First-principles data

[LAK + Boltzmann transport] face-centered cubic Cu(100) coated with a thin melt-quenched TaN film, layer of 45 atoms per nm², mean of 2 samples, 102 Å² surface cell (remark: the same calculation in r2SCAN missed its lab check; a learned potential made the layer): 1 - p (0 for a specular surface) = 1.022, Δρ·d per surface, thick-film limit = 11.66 μΩ cm nm
[r2SCAN + Boltzmann transport] D513 Cu2Al3(11-20) with one adsorbed C atom per cell, 142 Å² surface cell (remark: this method missed its lab check on pure metals; a wider cell would probably scatter more): 1 - p (0 for a specular surface) = 0.673, excess resistivity × film thickness per surface, thick-film limit, mean over current directions = 19.11 μΩ cm nm, (ρ − ρ_bulk)·d per surface of a thick film, current parallel to [0001] = 22.93 μΩ cm nm, (ρ − ρ_bulk)·d per surface of a thick film, current parallel to [1-100] = 15.28 μΩ cm nm, σ_diff per defect = 52.1 Å², surface-defect resistivity increase times thickness, referred to the clean surface, per 1 nm⁻² of defects = 14.80 μΩ cm nm
[PBEsol + Boltzmann transport] face-centered cubic Cu(100) coated with a thin melt-quenched SiO2 film, layer of 38 atoms per nm², mean of 2 samples, 102 Å² surface cell (remark: the same calculation in r2SCAN missed its lab check; a learned potential made the layer): 1 - p (0 for a specular surface) = 0.504, Δρ·d per surface, thick-film limit = 5.79 μΩ cm nm
[LAK + Boltzmann transport] fcc Ir(310) slab with a clean, flat surface, primitive surface cell (remark: the same calculation in r2SCAN missed its lab check): 1 - p (0 for a specular surface) = 0.808, excess resistivity × film thickness per surface, thick-film limit, mean over current directions = 6.12 μΩ cm nm, (ρ − ρ_bulk)·d per surface of a thick film, current parallel to [001] = 6.06 μΩ cm nm, (ρ − ρ_bulk)·d per surface of a thick film, current parallel to [1-30] = 6.17 μΩ cm nm, surface diffuseness 1 − p of the unrelaxed structure (0 = fully specular) = 0.779, thickness-normalized surface resistivity contribution, Δρ·t per surface, thick film, hypothetical perfectly diffuse surface = 7.57 μΩ cm nm
[r2SCAN + Boltzmann transport] hcp-Ru(11-20) slab with one Ta atom adsorbed per supercell, 80 Å² surface cell (remark: this method missed its lab check): 1 - p (0 for a specular surface) = 0.769, excess resistivity × film thickness per surface, thick-film limit, mean over current directions = 5.92 μΩ cm nm, (ρ − ρ_bulk)·d per surface of a thick film, current parallel to [0001] = 3.28 μΩ cm nm, (ρ − ρ_bulk)·d per surface of a thick film, current parallel to [1-100] = 8.56 μΩ cm nm, σ_diff per defect = 11.2 Å², surface-defect resistivity increase times thickness, referred to the clean surface, per 1 nm⁻² of defects = 0.87 μΩ cm nm
[PBEsol + Boltzmann transport] L12 Al3Zr(111) under a thin melt-quenched SiO2 layer, layer of 39 atoms per nm², mean of 2 samples, 116 Å² surface cell (remark: the same calculation in r2SCAN missed its lab check on pure metals; a learned potential made the layer; a wider cell would probably scatter more): 1 - p (0 for a specular surface) = 0.634, Δρ·d per surface, thick-film limit = 10.92 μΩ cm nm
[r2SCAN + Boltzmann transport] NiAl(110) surface (CsCl prototype) with one nitrogen adatom per simulation cell, 93 Å² surface cell (remark: this method missed its lab check on pure metals): 1 - p (0 for a specular surface) = 0.557, excess resistivity × film thickness per surface, thick-film limit, mean over current directions = 7.71 μΩ cm nm, (ρ − ρ_bulk)·d per surface of a thick film, current parallel to [001] = 3.90 μΩ cm nm, (ρ − ρ_bulk)·d per surface of a thick film, current parallel to [1-10] = 11.56 μΩ cm nm, σ_diff per defect = 32.7 Å², surface-defect resistivity increase times thickness, referred to the clean surface, per 1 nm⁻² of defects = 4.53 μΩ cm nm
[LAK + Boltzmann transport] Al-terminated θ-CuAl2(100) surface with one O adatom per supercell, cut with its top layer 1.09 Å above the next (Al) layer, 115 Å² surface cell (remark: the same calculation in r2SCAN missed its lab check on pure metals; the bare face reconstructs in this cell; includes a change of the whole surface's reconstruction): 1 - p (0 for a specular surface) = 0.644, excess resistivity × film thickness per surface, thick-film limit, mean over current directions = 9.58 μΩ cm nm, (ρ − ρ_bulk)·d per surface of a thick film, current parallel to [001] = 8.05 μΩ cm nm, (ρ − ρ_bulk)·d per surface of a thick film, current parallel to [010] = 11.12 μΩ cm nm, σ_diff per defect = 18.7 Å², surface-defect resistivity increase times thickness, referred to the clean surface, per 1 nm⁻² of defects = 2.79 μΩ cm nm